DFT results

Compound, Space group, Case, Theory, Volume [Å³ per atom]
ordered Si0.5Ge0.5, P3m1, -, Tersoff (force field), 21
ordered Hf0.5Ti0.5O2, I-4m2, at 5 GPa, PBEsol, 12